DFT results

compound & space group & case & functional & result \\
\hline
kesterite MgCu$_{2}$SnSe$_{4}$ & - & +1.5% [110]/[001] shear strain & r²SCAN & average nearest-neighbor distance 2.457 Å; shortest Cu–neighbor distance in the first coordination shell 2.413 Å; distance from Cu to its farthest first-shell neighbor 2.434 Å \\
K$_{2}$AgOI & P4/mmm & same cell size and shape as K$_{2}$NaOI & HSE06 & average nearest-neighbor distance 2.722 Å; Ag-site bond length averaged over the 2 nearest neighbours 2.294 Å \\